DFT results

PBE gives InScN2 (space group P3m1) a theoretical direct gap E_g,dir of 0.854 eV.
PET-OMAD-S (machine-learned potential) gives W3Ge2Si4 (space group Cm) (at 2 GPa) an atomic volume of 13.8 Å³/atom.
rev-vdW-DF2 predicts that trigonal Ge2SbBiS5 (space group P3m1) has a CBM effective mass of 0.23 m_e.
rigid-ion Morse (force field) gives tetragonal ZnO (space group P42/mnm) a lowest zone-center optical phonon frequency (negative if imaginary) of 58.29 cm-1.
GFN1-xTB (tight binding) gives PbSi3C4 (space group P3m1) a B_0 of 175 GPa.
PBE predicts that CuAu-ordered Ga0.5Al0.5As (space group P-4m2) (remark: doubtful) has a low-frequency dielectric constant of 14.2.
rev-vdW-DF2 gives Mg2Sn2S3Se (space group Pm) a direction-averaged hole mass m_h (harmonic mean) of 0.333 m_e.
PBE predicts that Mo3WS8 (space group Imm2) (+1.5% uniaxial strain along [001]) has a direction-averaged hole mass m_h (harmonic mean) of 0.651 m_e.